We ran r2SCAN+rVV10 on a shorted capacitor of wurtzite Al0.67Sc0.33N (0001) between W(110) electrodes (8 cation planes thick, ordered alloy with zigzag chains of the rarer cation, bcc W strained to fit the film, abrupt single-domain model, with 1/3 N removed for each outermost cation at its top interface, polarized away from the top interface, at the interface that the polarization points away from) (remark: not checked against measurements) and found that its distance from the film's outermost cations to the electrode's first plane is 2.43 Å, its buckling of the electrode's first plane is 0.38 Å, its Bader charge of the nearer half of the electrode is -0.52 e/nm², its mean Bader charge of the film's outermost N is -2.00 e and its greatest height of the film's N beyond its outermost cations is 0.80 Å.
We ran PBEsol on HSE06 geometries on Be_C in 4H-carborundum (4H polytype, charge +1, spin 3/2, on the quasi-cubic site of C, about C3v symmetry, nucleus: C with 4 Si at 1.87 to 1.89 Å, 3.17 Å from the atom with the most spin, mean of 3 alike) (remark: this charge is never the stable one) and found that its isotropic ¹³C hyperfine coupling a is 4.12 MHz, its axial ¹³C hyperfine coupling b (A∥ = a + 2b) is 1.87 MHz and its net spin on the atom (in its Voronoi cell) is 0.057 electrons.
When the splitting of surface-bound Al(CH3)2Cl into surface-bound Al(CH3)2 and Cl on the Al/Co-terminated (110) face of CoAl already carrying 14.3 adsorbed aluminum atoms per square nanometer (0.91 nm² cell) is calculated with harmonic transition-state theory on r2SCAN+rVV10//rev-vdW-DF2 (remark: the same calculation in rev-vdW-DF2 missed its lab check on clean surfaces' barriers; it may split as it lands; the slab's lower magnetic state isn't used; further bonds break past the saddle), the log10 of the forward rate constant in s⁻¹ (200 °C) is 10.6, the log10 of the forward rate constant in s⁻¹ (300 °C) is 11.0 and the log10 of the forward rate constant in s⁻¹ (400 °C) is 11.3.
We ran rev-vdW-DF2 on the transition state for diffusion of B into the W(100) surface (1.2 B atoms/nm², between its most stable site on the surface and that up to 2.15 Å deep) (remark: the saddle leads to a state with a displaced host atom) and found that its vibrational frequency of B in the fixed host (lower of two modes across the path) is 306 cm⁻¹ and its vibrational frequency of B in the fixed host (higher of two modes across the path) is 601 cm⁻¹.
We ran LAK on r2SCAN+rVV10 geometries on Se-site-doped 2H-WSe2 (P63/mmc) with an atomic ratio F/(Se + F) of 2.08% (6.7×10²⁰ cm⁻³) (bulk layered crystal, periodic array of neutral dopants, at the undoped r2SCAN+rVV10 lattice, site symmetry m, no spin-orbit coupling) (remark: not checked against measurements; another form is close in energy, and other methods may prefer it) and found that its share of the conduction band edge on F is 0.7 % and its spin splitting of the conduction band edge (minority minus majority) is -0.012 eV.
We ran hybrid DFT (HSE06) on a vacant Si site near the boundary between HfO2 and a Si(001) substrate (0.3 Å into the Si from interface 2, the lower (001) face of Si against HfO2, at a site bonded to 2 O + 2 Si) (remark: one site in one model; one charge is only metastable; the defect moves or rebonds away from this site; includes a wider rearrangement of the stack; this method missed its lab check; includes rebonding) and found that its mass-weighted displacement ΔQ between the charge states (+2/+1) is 14.2 amu^½ Å.
When the reaction MoCl5(g) + 11/3 SiH3CH3(g) → MoSi2(s) + 5/3 SiCl3CH3(g) + 9/2 H2(g) + 2 CH4(g) is calculated with ωB97M(2) with measured sublimation enthalpies and rev-vdW-DF2's formation energy of the solid (remark: the same calculation in ωB97M-V missed its lab check), the reaction enthalpy at 298 K is -7.20 eV.
When a Cl atom (in Cl4W; bonded to W; one of 4 alike) of the adsorbed product of the step O-H* + O-WCl5* → (O)2WCl4* + HCl (earlier: WCl6 binds at O-H and loses Cl as HCl) on amorphous SiO2 with 4.1 OH groups/nm² (coverage 0.69 per nm²) is calculated with r2SCAN on r2SCAN+rVV10 geometries (remark: one small patch, and a learned potential made the glass; the surface is metastable, as it has a lower form; the product may have lower forms; less sure, as electrons probably drifted into a level that the hole pulls down), the Bader charge of Cl (with the core hole, counting its charge) is 0.11 e and the adsorbate's gain of Bader electrons with the core hole (which overstates the charge transfer) is 0.24.
We ran optB88-vdW on rev-vdW-DF2 geometries on an ordered monolayer of the thiol C6HF5S (R-SH → RS* + ½ H2, R = pentafluorophenyl) on adsorbate-free Ni(111) surface (3.21 molecules per nm², 2 per cell) (remark: this kind of calculation missed its lab check; such changes were mostly too negative; noisy by about 0.05 eV) and found that its change in work function on coating is -0.10 eV.
We ran DFT (r2SCAN) on an O vacancy holding one H (charge -1; with two electrons trapped on metals) in amorphous phase of In-Ga-Zn-O with 4:2:3 cation stoichiometry (remark: not checked against measurements; a learned potential made the glass; with the core hole its sign may differ; most sites may ionize in a larger cell; some sites include a lasting rearrangement of the glass; most sites are probably less stable than at charge +1) and found that its scatter (1σ) of the initial-state O 1s binding-energy shift (among 23 sites, each averaged over the O within 4 Å of the defect, relative to the same atoms without it) is 0.08 eV.
When the band of the symmetric Si-Cl stretch of Cl bonded to Si (one mode per cell) at the reacting site after the step SiH2Cl2(g) → SiHCl2* + H* (at the two atoms of one dimer (bare Si and bare C)) on clean Si(001)-(2×1) surface (2.4 nm² cell) is calculated with DFT-PBEsol (remark: the product may have lower forms), the harmonic wavenumber is 494 cm-1.
When Fe_La in hexagonal lanthanum(III) oxide in P-3m1, No. 164 (charge 0, spin 5/2, about C3v symmetry, nucleus: O with 1 Fe at 1.93 Å and 3 La at 2.37 Å, 1.93 Å from the atom with the most spin) is calculated with r2SCAN on HSE06 geometries, the quadrupole coupling eQVzz/h of ¹⁷O is -2.16 MHz and the net spin on the atom (in its Voronoi cell) is 0.208 electrons.